GeTaVS6, sheet by GGA-PBE → ionization potential 5.74 eV
bismuth tellurochloride (BiTeCl), 2D form by LDA → ionization potential 6.00 eV
SnBr2, sheet by LDA → ionization potential 6.43 eV
ordered MoSe$_{1.5}$S$_{0.5}$, 2D form by GGA-PBE (remark: doubtful) → ionization potential 5.61 eV
MoSSe, sheet, +2% biaxial strain in its plane by GGA-PBE (remark: doubtful) → ionization potential 5.91 eV
BiSBr, sheet, -1.5% biaxial strain in its plane by GGA-PBE → ionization potential 6.61 eV
TiSn2S6, sheet by WC → ionization potential 6.44 eV
Bi2Sb4Te9, sheet by GGA-PBEsol → ionization potential 5.05 eV
FeCl3, sheet by HSE06 (remark: not the ground state) → ionization potential 8.73 eV
mercuric iodide (HgI$_{2}$), 2D form, on the lattice of CdI2 by GGA-PBE → ionization potential 6.13 eV
GeBi2S4, sheet by r²SCAN (remark: doubtful) → ionization potential 6.29 eV
ordered Ge$_{0.5}$Sn$_{0.5}$Se$_{2}$, 2D form, on the lattice of ZrSnSe4 by GGA-PBE → ionization potential 5.98 eV
GaS, sheet by r²SCAN → ionization potential 6.51 eV
zirconium disulfide (ZrS$_{2}$), 2D form, -0.75% uniaxial strain along a shortest lattice vector by LDA → ionization potential 6.50 eV
GeS, sheet by HSE06@PBE → ionization potential 4.80 eV
ReMoS4, sheet by r²SCAN → ionization potential 4.91 eV